DFT results

Task: estimate the r2SCAN meta-GGA result for a (302)-oriented ZrHfO surface [P21/c, #14].
Answer: surface energy 2.04 J/m2

Q: What does r2SCAN meta-GGA give for a (10-13)-oriented Zr3B4N surface [P-6m2, #187]?
A: The surface energy is 2.95 J/m2.

Task: estimate the r2SCAN meta-GGA result for a (321)-oriented bcc Hg surface.
Answer: surface energy 0.24 J/m2

Task: estimate the r2SCAN meta-GGA result for a (100)-oriented BiMg23La6 surface [Fm-3m, #225].
Answer: surface energy 0.84 J/m2

Q: What does r2SCAN meta-GGA give for the (101) surface of Ni3Si2 [P21/m] (no spin)?
A: The surface energy is 1.78 J/m2.

Q: What does r2SCAN meta-GGA give for a (011)-oriented Al4Si3O12 surface [Pnma, #62]?
A: The surface energy is 1.21 J/m2.

Q: What does r2SCAN meta-GGA give for a (10-14)-oriented TlSiTe3 surface [R-3, #148]?
A: The surface energy is 0.12 J/m2.

Q: What does r2SCAN meta-GGA give for a (0001)-oriented Al2Pt5O4 surface [P3m1, #156]?
A: The surface energy is 1.54 J/m2.

Q: What does r2SCAN meta-GGA give for a (301)-oriented In2Zn2Pd5 surface [P4/mmm, #123]?
A: The surface energy is 1.09 J/m2.

Task: estimate the r2SCAN meta-GGA result for a (103)-oriented ZrHfScN3 surface [Imm2, #44].
Answer: surface energy 1.61 J/m2

Q: What does r2SCAN meta-GGA give for a (01-12)-oriented Ta2Au3Cu3Te8 surface [R3m, #160]?
A: The surface energy is 0.36 J/m2.

Task: estimate the r²SCAN+rVV10 result for a (100)-oriented ordered Ga0.25Al0.75Sb surface [P-43m, #215].
Answer: surface energy 1.01 J/m2

Task: estimate the r2SCAN meta-GGA result for a (103)-oriented Pt3Co2 surface [I4/mmm, #139].
Answer: surface energy 1.98 J/m2

Task: estimate the r²SCAN+rVV10 result for a (10-12)-oriented InCdAc surface [P63mc, #186].
Answer: surface energy 0.99 J/m2

Task: estimate the r2SCAN meta-GGA result for a (110)-oriented W2Nb surface [I4/mmm, #139].
Answer: surface energy 3.13 J/m2

Q: What does r2SCAN meta-GGA give for the (103) surface of CaTiPd2Bi2 [I-42d]?
A: The surface energy is 0.98 J/m2.